Simulation summary

Within HSE06 ΔSCF on r2SCAN+rVV10 geometries, an O atom (in C5H7O2; bonded to C, and to Y of the surface; accepting an H bond from O) of reacted acetylacetone (enol) (split into C5H7O2 (on Y) and H (on O)) on Y2O3(111) (bixbyite, hydroxylated, bridging OH: 3.1 nm⁻²) (surface coverage 0.52 nm⁻²) (remark: not checked against measurements; other products may be lower) is found to have an O 1s core-electron binding energy (CEBE) shift referenced to O attached to C in an isolated Hacac molecule of -1.51 eV. An added O atom (bonded to 5 Ti at 2.07 to 2.31 Å; in the electrode's outer plane) at O on N's site (in the electrode's outer plane) in a stack of monoclinic ZrO2(010) between TiN(001) electrodes with 5.5 more O per nm² was studied in PBEsol ΔSCF on r2SCAN geometries (remark: atoms' shifts narrowly missed their lab check; one small model of the interface; the shift's zero is unsure by a few tenths of an eV), where its oxygen 1s core-electron binding energy relative to its average between 3 and 5.5 Å from the metal in defect-free monoclinic ZrO2(010) equals 0.02 eV, its initial-state O 1s binding-energy shift with respect to the mean peak position 3–5.5 Å from the metal in monoclinic ZrO2(010) without the defect equals 0.78 eV and its screening part of the O 1s XPS chemical shift, measured from the mean line position 3–5.5 Å away from the metal in (010)-oriented monoclinic ZrO2 with the defect absent equals -0.76 eV. Within r2SCAN ΔSCF on HSE06 geometries, an O atom (bonded to 2 Si at 1.63 to 1.64 Å with an angle of 142°; 3.8 Å from the defect's centre; 2.0 Å into the amorphous SiO2 from the SiO2/HfO2 interface nearest the channel's lower face) at a Si dangling bond (backed by two Si and one O) with added OH (charge 0; 0.7 Å into the amorphous SiO2 from the Si/SiO2 interface at the channel's lower face) in a stack of La-incorporated HfO2/SiO2 on Si(001) (remark: atoms' shifts narrowly missed their lab check; one small model of the interface) is found to have a ΔE_B(O 1s) relative to the same atom in the defect-free system of 0.09 eV. An added O atom (bonded to 1 H at 0.96 Å and 1 Si at 1.62 Å with an angle of 118°; 2.7 Å into the amorphous SiO2 from the interface) at a Si dangling bond (backed by three O) with added OH (charge 0; 2.6 Å into the amorphous SiO2 from the interface) in a stack of SiO2 film on the Si(001) substrate was studied in PBEsol ΔSCF on HSE06 geometries (remark: atoms' shifts narrowly missed their lab check; one small model of the interface), where its O 1s BE shift (reference: mean peak position inside the amorphous SiO2, defect absent) equals 0.25 eV, its O 1s binding energy shift due to initial-state effects, relative to the line averaged over the interior of the amorphous SiO2 before the defect is introduced equals 0.06 eV and its ΔBE(O 1s), final-state component, w.r.t. avg. BE inside defect-free a-SiO2 equals 0.19 eV. Within HSE06 ΔSCF on HSE06+D3(BJ) geometries, an O atom (bonded to 4 Hf at 2.09 to 2.39 Å; 4.6 Å from the defect's centre; 5.1 Å into the amorphous HfO2 from the other interface) at an O vacancy (charge +2; 4.2 Å into the amorphous HfO2 from the interface) in a stack of amorphous HfO2 on monolayer MoS2 (remark: atoms' shifts narrowly missed their lab check; one small model of the interface) is found to have a ΔE_B(O 1s) relative to the same atom in the defect-free system of 0.53 eV. An O atom (of a hydroxyl; neighbours Zn at 2.03 Å (which has 5 O), Zn at 2.05 Å (4 O), Zn at 2.18 Å (6 O); H at 0.971 Å; 0.97 Å from the defect) at interstitial H (charge -1; as a hydroxyl; nearest metals Zn at 2.4 Å, Zn at 2.5 Å, Zn at 2.5 Å, Zn at 2.6 Å and In at 3.0 Å) in amorphous In-Zn oxide (In:Zn = 2:1) was studied in HSE06 ΔSCF on r2SCAN geometries (remark: a learned potential made the glass; it may ionize in a larger cell; metals trap two of the electrons, and in HSE06 such forms are almost never as stable as charge +1; without the cell's charged background, about 0.2 eV higher per unit of positive charge), where its ΔBE(O 1s) relative to the O mean in the defect-free film equals 0.71 eV. An O atom (neighbours Ga at 1.84 Å (which has 5 O), Ga at 1.88 Å (4 O), Ga at 2.05 Å (4 O); 2.45 Å from the defect) at an O vacancy with one H 2.2 Å away (charge -1; as H on metal; the missing O was bonded to 3 Ga; the metals nearest to the vacant site are Ga at 1.5 Å, Ga at 1.6 Å, Ga at 2.2 Å, In at 3.2 Å and Ga at 3.4 Å) in amorphous indium gallium oxide with an atomic In:Ga ratio of 1:5 was studied in LAK ΔSCF on r2SCAN geometries (remark: not checked against measurements; a learned potential made the glass; metals trap two of the electrons, and in HSE06 such forms are almost never as stable as charge +1; without the cell's charged background, about 0.2 eV higher per unit of positive charge), where its ΔBE(O 1s) relative to the O mean in the defect-free film equals -0.14 eV. Within r2SCAN ΔSCF on r2SCAN+rVV10 geometries, an O atom (in O3; bonded to 2 O) of reacted O3 (turned into CH3O3 (with CH3 from the slab, on Si)) on a-SiO2 terminated by OSi(CH3)3 (2.1 nm⁻²) and OH (2.1 nm⁻²) (surface coverage 0.69 nm⁻²) (remark: not checked against measurements; one small patch, and a learned potential made the glass; the surface is metastable, as it has a lower form; other products may be lower; less sure, as electrons probably drifted into a level that the hole pulls down) is found to have a ΔBE(O 1s) relative to the O atom bonded to 2 O atoms in O3(g) of -7.67 eV and a final-state (screening) contribution to the O 1s core-level binding-energy shift relative to O bonded to 2 O in gaseous O3 of -2.27 eV. An O atom (in C8H20N2OTa; bonded to H and Ta, and to Hf of the surface) of the adsorbed product of the step O-Ta(NtBu)(NEt2)2* + H2O → O-Ta(NtBu)(NEt2)(OH)* + HNEt2 (earlier: Ta(NtBu)(NEt2)3 binds at O-H and loses NEt2 as HNEt2) on HfO2(-111) (monoclinic, hydroxylated, 2.3 terminal OH nm⁻² + 2.3 bridging OH nm⁻²) (surface coverage 0.76 nm⁻²) was studied in r2SCAN ΔSCF on r2SCAN+rVV10 geometries (remark: not checked against measurements; the product may have lower forms), where its O 1s binding energy shift relative to O bonded to 2 H in gas-phase H2O equals -2.72 eV, its initial-state term of ΔE_B(O 1s) relative to O attached to 2 H in H2O gas equals 0.64 eV and its O 1s BE shift due to final-state effects, referenced to O with 2 bonded H neighbors in H2O vapor equals -3.36 eV. Within PBEsol ΔSCF on r2SCAN+rVV10 geometries, an O atom (in CO; bonded to C) of the adsorbed product of the step CCTBA → CO* + C11H10Co2O5* (CCTBA dissociates at its Co-C bond) on bare TiN(100) (coverage 0.86 per nm²) (remark: not checked against measurements; the product may have lower forms) is found to have a ΔE_B(O 1s) + Φ(adsorbate-free surface), relative to gaseous Co2(CO)6(HC≡CtBu), O bonded to C of -3.43 eV. The O atom (of those within 4 Å) whose 1s level changes most at interstitial H (charge -1) in amorphous InGaZnO4 (cooled at 3 K/ps) was studied in HSE06 ΔSCF on r2SCAN geometries (remark: not checked against measurements; a learned potential made the glass; without the cell's charged background, about 0.2 eV higher per unit of positive charge; most sites include a lasting rearrangement of the glass; most sites probably have a lower form), where its average O 1s chemical shift from the mean oxygen binding energy in the defect-free film (31 sites) equals -0.32 eV, its ΔBE(O 1s) relative to the O mean in the defect-free film (min of 31 sites) equals -1.16 eV, its O 1s chemical shift with respect to the average O 1s binding energy in the defect-free film, highest of 31 sites equals 0.77 eV and its average O 1s BE shift for the 5 sites with 1 In and 2 Ga nearest neighbors (vs. the O mean in the defect-free film) equals -0.27 eV. An O atom (of a hydroxyl; neighbours Zn at 1.97 Å (which has 4 O), Zn at 1.98 Å (4 O), Zn at 2.46 Å (5 O); H at 0.971 Å; 0.97 Å from the defect) at interstitial H (charge +1; as a hydroxyl; nearest metals Zn at 2.3 Å, Zn at 2.3 Å, Zn at 2.5 Å, Zn at 2.6 Å and Zn at 2.6 Å) in amorphous gallium zinc oxide with an atomic Ga:Zn ratio of 1:5 was studied in HSE06 ΔSCF on r2SCAN geometries (remark: a learned potential made the glass; without the cell's charged background, about 0.2 eV higher per unit of positive charge), where its ΔBE(O 1s) relative to the O mean in the defect-free film equals 1.14 eV. An O atom (of a hydroxyl; neighbours Ga at 1.94 Å (which has 3 O), Ga at 1.99 Å (5 O); H at 0.974 Å; 0.97 Å from the defect) at interstitial H (charge -1; as a hydroxyl; nearest metals Ga at 2.3 Å, Ga at 2.5 Å, Ga at 2.5 Å, Zn at 3.0 Å and Zn at 3.5 Å) in amorphous gallium zinc oxide with an atomic Ga:Zn ratio of 1:2 was studied in HSE06 ΔSCF on r2SCAN geometries (remark: a learned potential made the glass; metals trap two of the electrons, and in HSE06 such forms are almost never as stable as charge +1; without the cell's charged background, about 0.2 eV higher per unit of positive charge), where its ΔBE(O 1s) relative to the O mean in the defect-free film equals 0.68 eV. Within HSE06 ΔSCF on r2SCAN+rVV10 geometries, an O atom (in a molecule with no bond to the surface; bonded to C and Hf; O-C 1.42 Å, O-Hf 1.91 Å) of intact adsorbed Hf(OtBu)4 on NH2- and NH-covered beta-phase Si3N4(0001) (6.0 and 6.0 per nm², respectively) (surface coverage 0.67 nm⁻²) (remark: not checked against measurements) is found to have a core-level O 1s binding-energy shift (relative to O bonded to C and Hf in gaseous Hf(OtBu)4) of -0.11 eV. Within PBEsol ΔSCF on HSE06 geometries, an O atom (bonded to 1 B at 1.33 Å and 1 Si at 1.66 Å with an angle of 145°; bonded to the added B; 0.3 Å into the Si from the interface) at a Si dangling bond (backed by two Si and one O) with B in place of the Si (charge 0; 1.1 Å into the Si from the interface) in a stack of HfO2 film on the Si(001) substrate (remark: atoms' shifts narrowly missed their lab check; one small model of the interface) is found to have a ΔE_B(O 1s) relative to the same atom in the defect-free system of 0.46 eV, a contribution of initial-state effects to the oxygen 1s XPS shift compared with the same atom without the defect of 0.57 eV and a final-state (screening) contribution to the O 1s binding energy shift relative to the same atom in the defect-free structure of -0.11 eV. An O atom (bonded to 3 Zr at 1.96 to 2.18 Å; 3.3 Å from the defect's centre; 1.5 Å into the amorphous ZrO2 from the interface) at an O vacancy (charge +1; spin moment 1 μB; 2.8 Å into the amorphous ZrO2 from the interface) in a stack of amorphous ZrO2 on an amorphous SiO2 substrate was studied in r2SCAN ΔSCF on HSE06 geometries (remark: atoms' shifts narrowly missed their lab check; one small model of the interface; the mean of any spin-split line; includes a wider rearrangement of the stack; atoms move off their sites), where its O 1s BE shift (reference: mean peak position inside the amorphous ZrO2, defect absent) equals 0.22 eV. Within HSE06 ΔSCF, an O atom (bonded to 1 Al at 1.86 Å and 2 Zr at 2.09 to 2.14 Å; 0.3 Å from the defect's centre; 0.1 Å into the amorphous ZrO2 from the interface) at an O vacancy (charge +2; 0.1 Å into the amorphous Al2O3 from the interface) in a stack of amorphous ZrO2 on an amorphous Al2O3 substrate (remark: atoms' shifts narrowly missed their lab check; one small model of the interface; includes a wider rearrangement of the stack; atoms move off their sites; the defect has rebonded away from its first site) is found to have an O 1s BE shift (reference: mean peak position inside the amorphous ZrO2, defect absent) of 1.03 eV. Within HSE06 ΔSCF on r2SCAN geometries, an O atom (neighbours Ga at 1.84 Å (which has 4 O), Ga at 1.86 Å (4 O), In at 2.16 Å (5 O); 3.61 Å from the defect) at an O vacancy (charge +2; the missing O was bonded to 1 In and 2 Ga; nearest metals Ga at 1.8 Å, In at 1.9 Å, Ga at 2.9 Å, Ga at 3.2 Å and In at 3.7 Å) in amorphous indium gallium oxide with an atomic In:Ga ratio of 1:1 (remark: not checked against measurements; a learned potential made the glass; without the cell's charged background, about 0.2 eV higher per unit of positive charge) is found to have a ΔBE(O 1s) relative to the O mean in the defect-free film of 0.57 eV. An O atom (in C2F3O2; bonded to C, and to Cu of the surface) of reacted CF3COOH (split into C2F3O2 (on Cu) and H (on O)) on bare Cu2O(111) (coverage 0.81 per nm²) was studied in HSE06 ΔSCF on r2SCAN+rVV10 geometries (remark: not checked against measurements; another termination may be more stable; the surface is metastable, as it has a lower form; includes a rearrangement of the slab; other products may be lower), where its chemical shift ΔE_b of the oxygen 1s binding energy relative to oxygen bonded to carbon in CF3COOH vapour equals -2.24 eV. Within HSE06 ΔSCF on r2SCAN geometries, the O atom (of those within 4 Å) whose 1s level changes most at an O vacancy (charge +2) in amorphous In-Ga-Zn oxide (In:Ga:Zn = 1:1:2) (remark: not checked against measurements; a learned potential made the glass; without the cell's charged background, about 0.2 eV higher per unit of positive charge; some sites aren't minima in HSE06; most sites include a lasting rearrangement of the glass) is found to have an avg. ΔBE(O 1s) (3 sites bonded to 1 In + 1 Ga + 1 Zn, vs. mean O BE of the defect-free film) of 0.58 eV. Within r2SCAN ΔSCF on HSE06 geometries, an O atom (bonded to 2 Ge at 1.75 to 1.78 Å with an angle of 135°; 3.6 Å from the defect's centre; 0.8 Å into the amorphous GeO2 from the interface) at a Ge dangling bond (backed by three Ge) (charge -1; 1.3 Å into the Ge from the interface) in a stack of GeO2 on Ge(001) (remark: atoms' shifts narrowly missed their lab check; one small model of the interface) is found to have a ΔE_B(O 1s) relative to the same atom in the defect-free system of -0.60 eV. Within r2SCAN ΔSCF on HSE06 geometries, an O atom (bonded to 4 La at 2.25 to 3.15 Å; 6.3 Å from the defect's centre; 4.9 Å into the amorphous La2O3 from the other interface) at an O vacancy (charge +2; 3.5 Å into the amorphous La2O3 from the interface) in a stack of amorphous La2O3 on an amorphous HfO2 substrate (remark: atoms' shifts narrowly missed their lab check; one small model of the interface; includes a wider rearrangement of the stack) is found to have an O 1s BE shift (reference: mean peak position inside the amorphous La2O3, defect absent) of -0.03 eV. Within HSE06 ΔSCF on r2SCAN geometries, an O atom (neighbours Ga at 1.82 Å (which has 4 O), Ga at 1.85 Å (4 O), Zn at 2.02 Å (5 O)) in amorphous mixed oxide of indium, gallium and zinc in the atomic proportions 1:4:1 (melt-quench model no. 6, without defects) (remark: not checked against measurements; a learned potential made the glass) is found to have a ΔBE(O 1s) relative to the O mean in the defect-free film of -0.30 eV. Within HSE06 ΔSCF, an O atom (bonded to 3 Al at 1.77 to 1.97 Å; 4.0 Å into the amorphous Al2O3 from the interface) in a stack of amorphous Al2O3 on an amorphous InGaZnO4 substrate (remark: atoms' shifts narrowly missed their lab check; one small model of the interface) is found to have an O 1s binding energy shift relative to the average inside the amorphous Al2O3 of 0.55 eV.